Calculated properties

Calculations on positive charge carriers (holes) in SrSn₄Te₅ (Immm, no. 71) with r²SCAN + SOC (remark: The undoped crystal's own electrons and holes change the coefficient by 10 μV/K or more up to 10¹⁸ per cm³ at 600 K and up to 10¹⁹ at 900 K, and the second set's often at heavier doping and lower temperature too. Those values hang on the gap, and on giving electrons and holes the same relaxation time. r2SCAN usually makes a gap too narrow. HSE06 gives these bands a gap of 0.48 eV) yield a highest power factor over relaxation time (with a coefficient of at least 100 microvolt per K, 300 K) of 11 ×10¹⁰ W/(m K² s).
With HSE06 + SOC, we obtain for positive charge carriers (holes) in ZnBeSe₂ (Pmn2₁, no. 31) a highest power factor over relaxation time (300 K) of 4.1 ×10¹⁰ W/(m K² s), a highest power factor over relaxation time (600 K) of 14 ×10¹⁰ W/(m K² s) and a highest power factor over relaxation time (900 K) of 26 ×10¹⁰ W/(m K² s).